Computed values

Crystal & Symmetry & System & Theory & Remark & Result \\
\hline
gas-phase reaction ZnCl(StBu) → ZnCl(SH) + Me2C=CH2 & - & - & transition-state theory on r2SCAN-D4//PBE0-D3(BJ) & not checked against measurements & decadic logarithm of k∞ in s⁻¹ at a temperature of 200 °C -6.4; decadic logarithm of k∞ in s⁻¹ at a temperature of 300 °C -2.7; decadic logarithm of k∞ in s⁻¹ at a temperature of 400 °C -0.1 \\
amorphous In-Ga-Zn-O (In:Ga:Zn = 1:1:4) & - & O atom (bonded to 1 Ga and 2 Zn; 3.81 Å from the defect) at interstitial H (charge -1; as a hydroxyl; nearest metals Zn at 2.2 Å, Zn at 2.3 Å, In at 2.5 Å, Zn at 2.7 Å and Zn at 2.9 Å) & r2SCAN meta-GGA & not checked against measurements; a learned potential made the glass; metals trap two of the electrons, and in HSE06 such forms are almost never as stable as charge +1; includes a lasting rearrangement of the glass; without the cell's charged background, about 0.2 eV higher per unit of positive charge; with the core hole its sign may differ & initial-state chemical shift of the O 1s binding energy from its mean in the defect-free film -0.24 eV; O 1s binding energy shift in the initial-state approximation, relative to the same atom without the defect 0.02 eV \\
the reaction SiH2I* → SiH2* + I* on Si-terminated TiSi(210) (axes b < c < a) & - & - & harmonic transition-state theory on rev-vdW-DF2 & this method missed its lab check on barriers; the saddle has no imaginary mode on a rigid slab & log10 k$_{f}$(200 °C) in s⁻¹ 11.4; log10 k$_{f}$(300 °C) in s⁻¹ 11.6; log10 k$_{f}$(400 °C) in s⁻¹ 11.7; lg(k$_{rev}$/s⁻¹) at 300 °C, site-normalised, unit coverages 11.0 \\
Ru on Hf's site in free-standing monolayer 1T-HfS2 & - & - & HSE06 hybrid DFT & a hybrid suits the metal reservoir poorly; not checked against measurements & formation energy when neutral (from hcp Ru and hcp Hf) 4.97 eV \\
gaseous Me2S & - & name: dimethyl sulfide & ωB97M-V//ωB97X-D3(BJ) & - & cation energy change on optimisation from the neutral molecule's geometry -0.06 eV \\
c-silicon & - & $\mathrm{Co_{Si}}$, charge -1, spin 1, about Cs symmetry, nucleus: Si with 4 Si at 2.33 to 2.36 Å, 3.89 Å from the atom with the most spin, mean of 4 alike & HSE06 hybrid DFT & the isotropic part lacks core polarization & ²⁹Si Fermi contact term -7.90 MHz; anisotropic part b of the silicon-29 hyperfine interaction (where A∥ = a + 2b) -1.02 MHz \\
uncoated TiN(100) substrate & - & ordered monolayer of the phosphonic acid C6H7O3P (R-PO(OH)2 → RPO3* + H2, R = phenyl), grafting density 3.2 molecules/nm², 2 per simulation cell & optB88-vdW on rev-vdW-DF2 geometries & not checked against measurements; noisy by about 0.05 eV & bare-substrate work function 3.19 eV \\
gaseous FeS & - & name: iron monosulfide & CCSD(T)//ωB97X-D3(BJ) & not checked against measurements; a ground state's spin is unsure & first adiabatic ionization energy 7.97 eV; EA (adiabatic) 1.84 eV; VDE of the anion 1.95 eV \\
α-cristobalite SiO$_{2}$ (101) with silanol number α$_{OH}$ = 4.9 nm⁻² (single silanols) & - & surface O atom (bonded to Si, and to Ga of the adsorbate; 0.4 Å below the adsorbate-free surface's top heavy atom) beside the adsorbed product of the step Ga-O-H* + HfCl4 → Ga-O-HfCl3* + HCl (earlier: GaMe3 binds at O-H and loses Me as CH4, then H2O replaces the grafted group's Me with OH, releasing CH4 (twice)), adsorbate coverage of 0.61 per nm² & r2SCAN ΔSCF on r2SCAN+rVV10 geometries & its lab check passed, but had no case like this; the product may have lower forms & O 1s XPS binding energy referred to the vacuum level of the surface before adsorption and calibrated to a single measured peak 536.93 eV; O 1s core-level shift with respect to the substrate line -1.05 eV; O 1s initial-state shift vs. the substrate line -0.70 eV; core-hole screening contribution to the O 1s BE shift relative to the substrate signal -0.35 eV \\
bare InP(110) & - & surface P atom (bonded to H and 3 In; 0.4 Å below the adsorbate-free surface's top heavy atom) beside reacted HCl (split into Cl (on In) and H (on P)), coverage 0.68 per nm² & r2SCAN on r2SCAN+rVV10 geometries & other products may be lower & initial-state Bader charge of P (no core hole) -0.19 e; Bader charge on core-ionised P, counting the hole's positive charge -0.58 e \\
CH$_{3}$N(CH)CH$_{2}$* → CH$_{3}$N(C)CH$_{2}$* + H* on Mo(110) & - & - & harmonic transition-state theory on rev-vdW-DF2 & this method missed its lab check on barriers & log10 k$_{f}$(200 °C) in s⁻¹ 8.5; log10 k$_{f}$(300 °C) in s⁻¹ 9.3; log10 k$_{f}$(400 °C) in s⁻¹ 9.9; lg(k$_{rev}$/s⁻¹) at 300 °C, site-normalised, unit coverages 5.5 \\
amorphous InGaZnO4 of low density (5.24 g/cm³) & - & O atom (bonded to 1 Ga and 2 Zn; 3.52 Å from the defect) at interstitial H (charge +1; as a hydroxyl; nearest metals Zn at 2.5 Å, In at 2.7 Å, Ga at 3.2 Å, Ga at 3.4 Å and Zn at 3.5 Å) & r2SCAN meta-GGA & such values missed their lab check; a learned potential made the glass & ¹⁷O QCC (C_Q) 5.48 MHz; quadrupolar asymmetry 0.21 \\
gas-phase electron-impact dissociative ionization NiPr$_{2}$ + e⁻ → H⁺ + (CH$_{3}$)$_{2}$CHNC(CH$_{3}$)$_{2}$ + 2e⁻ & - & parent molecule: diisopropylaminyl radical & r2SCAN-D4//ωB97X-D3(BJ) & not checked against measurements & thermochemical onset at 0 K 14.95 eV \\
interstitial-type O defect near the boundary of non-crystalline HfO$_{2}$ on non-crystalline InGaZn$_{4}$O$_{7}$ & - & within amorphous InGaZn$_{4}$O$_{7}$ at 7.1 Å from interface 1, bonding changes from 1 In + 1 O + 1 Zn at charge 0 to 1 Ga + 1 In + 1 Zn at charge -2 & HSE06 hybrid DFT & one site in one model; a metastable level; the defect moves or rebonds away from this site; not converged with the cell's size; this method missed its lab check & defect level (-1/-2) above E$_{V}$ of a-InGaZn$_{4}$O$_{7}$ 1.30 eV; E$_{CBM}$(a-InGaZn$_{4}$O$_{7}$) − ε(-1/-2) 1.17 eV; defect level (-1/-2) above E$_{V}$ of a-HfO$_{2}$ 0.99 eV; E$_{CBM}$(a-HfO$_{2}$) − ε(-1/-2) 4.57 eV \\
amorphous In-Ga-Zn oxide (In:Ga:Zn = 2:2:1) & - & O atom (of a hydroxyl; neighbours Ga at 1.91 Å (which has 5 O), Zn at 2.08 Å (5 O); H at 0.971 Å; 0.97 Å from the defect) at interstitial H (charge +1; as a hydroxyl; nearest metals Ga at 2.4 Å, Zn at 2.5 Å, Ga at 2.5 Å, Ga at 2.8 Å and In at 2.9 Å) & LAK ΔSCF on r2SCAN geometries & a learned potential made the glass; includes a lasting rearrangement of the glass; without the cell's charged background, about 0.2 eV higher per unit of positive charge & O 1s chemical shift in binding energy, referenced to the average of all O sites in the defect-free film 1.04 eV \\
free-standing h-BN monolayer with one hexagonal ring removed and its 6 rim atoms each terminated with one H, plus one Mo adatom & - & at its final position after adsorption & r2SCAN+rVV10 & this method missed its lab check & atom-to-midplane distance of the sheet 2.40 Å \\
dissociation of adsorbed SiH$_{3}$OCH(CH$_{3}$)$_{2}$ into adsorbed CH$_{3}$CH(CH$_{3}$)O and SiH$_{3}$ on Si-terminated C49 TiSi$_{2}$(021) (lattice parameters a < c < b) & - & - & optB88-vdW//rev-vdW-DF2 & the same calculation in rev-vdW-DF2 missed its lab check; DFT didn't follow the whole path & barrier height from the adsorbed reactant to the transition state 0.84 eV; apparent activation energy relative to the gas-phase reactant 0.17 eV \\
CsCl-type RuSi(110) slab with Ru/Si termination and a C$_{6}$H$_{6}$ adsorbate layer & - & simulation cell of 0.97 nm² in the surface plane & rev-vdW-DF2 & at best metastable in rev-vdW-DF2; a forced packing, past saturation & work function Φ at 3.1 nm⁻² 3.90 eV; layer-averaged Bader charge of the adsorbates at a surface density of 3.1 nm⁻² -0.26 e; work function Φ at 4.1 nm⁻² 4.00 eV; layer-averaged Bader charge of the adsorbates at a surface density of 4.1 nm⁻² -0.69 e \\
reaction Cu(hfac)* + O* → Cu(CF3C(O)CC(CF3)O)* + OH* on Cu(111) & - & hfac: hexafluoroacetylacetonate & optB88-vdW//rev-vdW-DF2 & the same calculation in rev-vdW-DF2 missed its lab check & activation barrier with respect to the separately adsorbed reactants 1.69 eV \\
trimethylaluminium on clean Pd(111) & - & molecular adsorption, coverage 0.95 nm⁻² & r2SCAN+rVV10 & partly dissociated, with a bond stretched by over 18% & d$_{min}$(Al_ads-Pd_surf) 2.40 Å; d$_{min}$(C_ads-Pd_surf) 2.13 Å; largest change in Al-C bond length on adsorption 0.369 Å \\
CpNi(η³-C3H5)/Si$_{2}$H$_{6}$ thermal ALD process for NiSi on Ni/Si-terminated NiSi(111) & - & doses: 10 Pa for 2 s then 100 Pa for 10 s, with 5 s purges & a mean-field microkinetic model on RPBE//rev-vdW-DF2 (worse than guessing on published processes) & this model missed its lab check; the model has no sink for the precursor's carbon, so any that stays limits growth; no growth of NiSi; that may be false, as this functional puts deposition too far uphill & net Ni growth per cycle at 100 °C 0.00 atoms/nm²; net Si growth per cycle at 100 °C 0.00 atoms/nm² \\
Cu self-diffusion along the coincidence interface of Cu(001) with TiN(001) & - & matched at 13:9 surface cells, rotated by 33.7°, TiN strained by 1.5% and 1.5% & DFT (PBEsol) & the same calculation in r2SCAN missed its lab check; an idealized interface & vacancy migration barrier along [110] (Cu vacancy) 0.48 eV; vacancy migration barrier along [-110] (Cu vacancy) 0.48 eV; migration energy of the Cu self-interstitial atom (SIA) in the [110] direction 0.67 eV; migration energy of the Cu self-interstitial atom (SIA) in the [-110] direction 0.67 eV \\
ligand-exchange equilibrium [NbF$_{5}$(OH)]⁻ + HF ⇌ [NbF$_{6}$]⁻ + H$_{2}$O in water & - & - & LC-ωPBE-D3(BJ)/SMD//B3LYP-D4 with no outer waters & not checked against measurements, and ωB97M-V/SMD's mean absolute error on binding constants is 8.1 log units & log_10 K (25 °C) 7.3 \\
Zr$_{2}$Ni$_{3}$Si$_{4}$ & Cmce & r2SCAN-optimized geometry with lattice parameters a < c < b & LAK & - & ρ₀λ product along a (constant mean free path approximation) 15.0 ×10⁻¹⁶ Ω m²; ρ₀λ product along b (constant mean free path approximation) 38.8 ×10⁻¹⁶ Ω m²; ρ₀λ product along c (constant mean free path approximation) 19.8 ×10⁻¹⁶ Ω m²; resistivity × mean free path (constant MFP, based on direction-averaged conductivity) 21.0 ×10⁻¹⁶ Ω m² \\